DFT-PBEsol gives niobium diphosphide in C2/m, monoclinic a volume of 16 Å³ per atom.
DFT-HSE06 predicts that Al5Ga2P6As in R3m (at 1 GPa) has a volume of 21 Å³ per atom.
r2SCAN+rVV10 predicts that CaNiSi2 in P63/mmc, hexagonal (-1% uniaxial strain along [0001]) has a volume of 17 Å³ per atom.
HISS gives CuSnBi in R-3m, rhombohedral (remark: doubtful: it relaxed to a cell whose proportions differ from the given one's by over 8%) a volume of 25 Å³ per atom.
DFT-r2SCAN gives Nb8Al in I4/mmm a volume of 18 Å³ per atom.
DFT-r2SCAN predicts that chromium monoxide in P42/mmc, tetragonal (remark: not the ground state) has a volume of 12 Å³ per atom.
GFN1-xTB (tight binding) predicts that ordered Ge0.9Sn0.1 in I-4, tetragonal (+0.8% biaxial strain in the (001) plane) has a volume of 25 Å³ per atom.
HSE12 gives MnNi5Al in P4/mmm, tetragonal (remark: not the ground state; doubtful: it relaxed to a cell whose proportions differ from the given one's by over 8%) a volume of 13 Å³ per atom.
MACE-MPA-0 (machine-learned potential) gives PtPd5As in P4/mmm, tetragonal a volume of 16 Å³ per atom.
DFT-PBEsol predicts that CoPdB2 in P21/c (+2% uniaxial strain along [010]) has a volume of 9 Å³ per atom.
DFT-r2SCAN predicts that Mg2CdSe2Te in Cmc21, orthorhombic has a volume of 29 Å³ per atom.
MACE-MPA-0 (machine-learned potential) predicts that HfZr2TiO8 in C222, orthorhombic (+1.5% biaxial strain in the (010) plane) has a volume of 14 Å³ per atom.